Calculated properties

reaction chd* → cyclo[CH2CHCHCHCHCH]* + H* on Rh(111) precovered with 1.3 hfac per nm², 1.57 nm² cell, chd: 1,3-cyclohexadiene, hfac: hexafluoroacetylacetonate
functional: RPBE//rev-vdW-DF2
forward activation barrier from the adsorbed reactant: 0.30 eV

dissociation of adsorbed RuF₅ into adsorbed RuF₄ and F on H-precovered Ru(0001) (11.8 H atoms per nm²), in-plane cell area 1.02 nm²
functional: optB88-vdW//rev-vdW-DF2
remark: the same calculation in rev-vdW-DF2 missed its lab check on clean surfaces' barriers
forward activation barrier from the adsorbed reactant: 0.36 eV
transition-state energy referenced to the vapor-phase reactant: -2.83 eV
ΔE_a,app (covered − clean), with gas-phase reference states: 1.41 eV

Mo(acac)3* → Mo(CH₃C(O)CC(CH₃)O)(acac)2* + H* on C₂H₅-modified Mo(110) (C₂H₅ coverage 3.4 nm⁻²), 1.75 nm² cell, acac: acetylacetonate
functional: optB88-vdW//rev-vdW-DF2
remark: the same calculation in rev-vdW-DF2 missed its lab check on clean surfaces' barriers
forward activation barrier from the adsorbed reactant: 0.21 eV
transition-state energy referenced to the vapor-phase reactant: -3.73 eV
ΔE_a,app (covered − clean), with gas-phase reference states: 2.13 eV